Calculated properties

At the r2SCAN level, pyrochlore iridate Lu2Ir2O7 shows a net spin magnetisation including spin-orbit coupling of 1.36 μB per formula unit. At the r2SCAN level, half-Heusler LuPdBi shows an electronic density of states N(E_F) with SO coupling of 0.04 per eV per atom. According to r2SCAN, tetragonal YMg3Zn4 [No. 123] has an intraband plasma frequency of 5.64 eV, a r.m.s. Fermi speed of 6.94 ×10⁵ m/s, a product of resistivity and mean free path of 12.7 ×10⁻¹⁶ Ω m², a min. plasma freq. of 4.89 eV, a maximum plasma frequency of 5.98 eV and a ρ_0λ along the best axis of 11.6 ×10⁻¹⁶ Ω m². According to r2SCAN, Na4Y3CrS8 [R-3m] has a d_NN(Cr–S) of 2.54 Å, a d_NN(Y–S) of 2.71 Å and a d_NN(Na–S) of 2.85 Å. According to r2SCAN, Mg5Pt [Pmma] has a density of electronic states at ε_F of 0.45 per eV per atom. At the r2SCAN+rVV10 level, Pa2Se5 [C2/c] shows a Pa 6d orbital occupancy per atom of 2.8, a Pa 5f orbital occupancy per atom of 1.7, an occupied Pa 5f band centre relative to the VBM of -2.15 eV, a Se 4p orbital occupancy per atom of 4.2 and an occupied Se 4p band centre relative to the VBM of -3.12 eV. At the r2SCAN+rVV10 level, C2H6Br2S [P21/c] shows an electron mass parallel to the c-axis of 3.3 m₀ and a b-axis electron effective mass of 3.7 m₀. At the r2SCAN level, orthorhombic BaCaPtGa [No. 38] shows an intraband plasma frequency of 3.58 eV, a r.m.s. Fermi speed of 5.15 ×10⁵ m/s, a product of resistivity and mean free path of 20.9 ×10⁻¹⁶ Ω m², a min. plasma freq. of 2.30 eV, a maximum plasma frequency of 4.63 eV and a ρ_0λ along the best axis of 12.8 ×10⁻¹⁶ Ω m². According to r2SCAN+U+rVV10, Mg5FeCl12 [C2/m] has a Fe 3d orbital occupancy per atom of 6.2, an occupied Fe 3d band centre relative to the VBM of -3.47 eV, a Cl 3p orbital occupancy per atom of 5.7 and an occupied Cl 3p band centre relative to the VBM of -2.66 eV. According to r2SCAN, La6Sb4O12Se3 [Fd-3m] has a d_NN(Sb–O) of 2.02 Å, a d_NN(La–O) of 2.40 Å, a d_NN(La–Se) of 3.09 Å and a d_NN(Sb–Se) of 3.41 Å. According to GW (G₀W₀@r2SCAN), tetragonal Sr3AlHO4 [No. 140] has a theoretical min. direct gap of 7.27 eV, a renormalisation factor Z at the valence-band maximum of 0.78, a Z_CBM of 0.85, a theoretical SOC-corrected band gap of 7.27 eV and a theoretical smallest same-k valence-to-conduction gap with SOC of 7.27 eV. According to r2SCAN, orthorhombic Mo2RhPt [No. 25] has a lightness in the CIE L*a*b* color space of 82, a CIE 1976 a* coordinate of 0.00, a CIELAB b* (+ yellow, − blue) of -2 and a C* (CIELAB color) of 2. At the r2SCAN level, orthorhombic CaLaPt2In4 [No. 38] shows a La 5d orbital occupancy per atom of 2.2, a lanthanum 5d band centre (filled states only, Fermi level at zero) of -2.71 eV, a La 4f orbital occupancy per atom of 0.2, a lanthanum 4f band centre (filled states only, Fermi level at zero) of -1.97 eV, a Pt 5d orbital occupancy per atom of 9.0 and a platinum 5d band centre (filled states only, Fermi level at zero) of -3.44 eV. At the HSE06 level, RbNp(PO4)2 [P-3] shows a theoretical min. direct gap of 3.15 eV. According to HSE06, FrSbO(OH)4 [P-1] has a theoretical min. direct gap of 5.33 eV, a theoretical SOC-corrected band gap of 5.19 eV and a theoretical smallest same-k valence-to-conduction gap with SOC of 5.30 eV. According to r2SCAN, cubic TiRuIrGa [No. 216] has a bulk elastic modulus of 249 GPa. At the r2SCAN level, MgZn7O8 [Cm] shows an elastic modulus c11 of 212 GPa, an elastic modulus c12 of 110 GPa, an elastic modulus c13 of 110 GPa, an elastic modulus c22 of 208 GPa, an elastic modulus c23 of 125 GPa and an elastic modulus c33 of 208 GPa. According to r2SCAN+rVV10, orthorhombic Cu2HgGeTe2Se2 [No. 42] has a Ge 4p orbital occupancy per atom of 2.3, a Te 5s orbital occupancy per atom of 1.8, a tellurium 5s band centre (filled states only, Fermi level at zero) of -11.80 eV, a Te 5p orbital occupancy per atom of 4.5, a tellurium 5p band centre (filled states only, Fermi level at zero) of -3.26 eV and a Se 4p orbital occupancy per atom of 4.7. At the r2SCAN level, trigonal ZnGaON [No. 156] shows a V/N of 11.7 Å3/atom. At the r2SCAN level, monoclinic Ca3Au3Al8 [No. 12] shows a bulk elastic modulus of 80 GPa. At the r2SCAN level, hexagonal YCo3GeB [No. 191] shows a net magnetization of 0.00 Bohr magnetons per atom. According to r2SCAN, Pd5Sb [C2/m] has an optical absorption per unit volume of a small spherical particle in water between 400 and 700 nm of 20 μm²/μm³ and an optical absorption per unit volume of a small spherical particle in water between 700 and 1350 nm of 4.3 μm²/μm³. At the r2SCAN+rVV10 level, trigonal V5S8 [No. 149] shows a density of electronic states at ε_F of 0.22 per eV per atom. At the r2SCAN level, tetragonal Zn4GaAl4 [No. 139] shows a hyperbolic bandwidth of 0.00 eV and an average imaginary part of the interband relative permittivity (800–2500 nm) of 33. At the r2SCAN level, monoclinic Mg2RuGe2 [No. 12] shows a ρλ figure of merit along the worst transport axis of 26.7 ×10⁻¹⁶ Ω m². According to r2SCAN+rVV10, monoclinic Ba2Bi2S5 [No. 12] has a Bi quadrupolar coupling magnitude of 173 MHz and a position of the highest-frequency peak in the bismuth NQR spectrum of 28.5 MHz. At the r2SCAN level, tetragonal Sc3Rh5Si2 [No. 127] shows an unscreened plasma energy of the conduction electrons of 3.86 eV, an unscreened plasma energy (minimum over polarisation directions) of 1.11 eV, a lowest plasmon excitation energy of 12.91 eV, a fraction of incident sunlight absorbed by an opaque specimen of 44 %, a daylight transmittance of a 10 nm film of 33 % and a hyperbolic bandwidth of 0.00 eV. According to r2SCAN, tetragonal Cu5Zn4 [No. 139] has a hyperbolic bandwidth of 0.00 eV and an average imaginary part of the interband relative permittivity (800–2500 nm) of 4.9. According to r2SCAN+U, triclinic Cd2Cr2O7 [No. 2] has a net magnetization of 0.18 Bohr magnetons per atom. At the r2SCAN+rVV10 level, cubic Rb4CePa3S12 [No. 229] shows an intraband plasma frequency of 1.71 eV, a r.m.s. Fermi speed of 3.06 ×10⁵ m/s and a product of resistivity and mean free path of 52.1 ×10⁻¹⁶ Ω m². According to r2SCAN, Y2Rh3IrSi4 [P-4m2] has an imaginary dielectric function ε_2 (interband only) at 0.5 eV of 58, an imaginary dielectric function ε_2 (interband only) at 0.75 eV of 48, an imaginary dielectric function ε_2 (interband only) at 1 eV of 35, an imaginary dielectric function ε_2 (interband only) at 1.25 eV of 22, an imaginary dielectric function ε_2 (interband only) at 1.5 eV of 17 and an imaginary dielectric function ε_2 (interband only) at 2 eV of 13. At the r2SCAN+rVV10 level, SrIn2Bi2 [Cmcm] shows a density of electronic states at ε_F of 0.44 per eV per atom.